| formula | space group | system | theory | binding energy of one added Si atom [eV] | volume that one added Si atom takes up [Å³] | change of the cell's net moment with one Si atom added [μB] |
|---|---|---|---|---|---|---|
| triclinic Mg4ZrN4 | P-1 | point defect Si_i | r2SCAN meta-GGA | -1.55 | 7.8 | 0.00 |
| rhombohedral Sc4HfN4 | R-3m | point defect Si_i | r2SCAN meta-GGA | -0.07 | 19.7 | 0.00 |
| Hf2Al4C5 | R-3m | interstitial Si | r2SCAN meta-GGA | -0.97 | 6.8 | 0.00 |